Simulation summary

We ran GAM on CsNaS [P42/mmc] and found that its computed band-gap energy is 1.10 eV.
We ran M06-2X on rhombohedral Ca3SiO5 [R3m, no. 160] (+1% axial strain in the [0001] direction) and found that its computed band-gap energy is 7.09 eV.